* MgN4ScZr2 [No. 119]: r2SCAN meta-GGA minimum directional plasma frequency 4.06 eV, largest principal plasma frequency 5.02 eV, unscreened plasma frequency along a 5.02 eV, plasma frequency along the b axis 5.02 eV, ħω_p,c 4.06 eV, root-mean-square band velocity at E_F 7.81 10⁵ m/s
* AgAlBe3O5 [No. 160]: HSE06 hybrid DFT calculated VBM–CBM gap 3.6 eV
* Cu7Be6 [I4/mmm], (001) surface: r2SCAN meta-GGA work function Φ 4.5 eV
* AlB2CoO6 [No. 148]: DD-r2SCANH E_g^dir − E_g (DD-r2SCANH) 0.14 eV
* MnAlSi [I4mm]: HSE06 hybrid DFT HSE06 minimum same-k energy spacing from the lowest conduction band to the next near the conduction band minimum (up to 5 eV) 1.31 eV
* Ni3Si2 [No. 59]: r2SCAN meta-GGA ρ 6.74 g cm⁻³, ΔE vs. competing phases 59 meV atom⁻¹, cohesive energy of the solid 5.09 eV atom⁻¹, density of states at the Fermi energy 0.39 per eV per atom [measured: Ni3Si2 (orthorhombic, Cmc21): density = 6.75 g/cm³]
* MoNW [No. 129]: r2SCAN meta-GGA volume 12 A^3/atom
* W2Si3As3SeS3 [P-6], temperature: 300: HSE06+D3 lattice thermal conductivity along the c axis at 300 K (BTE, HSE06) 2.91 W/m·K